Within HISS, oxygen interstitial near the heterointerface of an amorphous HfO2 film on amorphous InGaZn4O7 (amorphous HfO2 layer, 0.1 Å away from interface 2, bonded to 1 oxygen when the charge is +2, and to 2 hafnium and 1 indium when it is -2) (remark: one site in one model; shallow levels aren't counted; the defect moves or rebonds away from this site) is found to have a lowest-formation-energy charge state with the Fermi level at the valence band edge of amorphous InGaZn4O7 of 2 e and a thermodynamically stable charge state for E_F at the a-InGaZn4O7 CBM of -2 e.